Computed values

m-hafnium oxide, nearest-neighbor H<sub>i</sub>–Al<sub>Hf</sub> pair, spin state with total moment 1 μB for defect charge +1 and 0 μB for defect charge 0 / r2SCAN (remark: the same atoms are lower as another defect; one charge would lose its carrier to a band; the host also self-traps holes; such energies were too low in their lab check) / vertical optical ionization energy, hole to the valence band, initial charge state +1 0.87 eV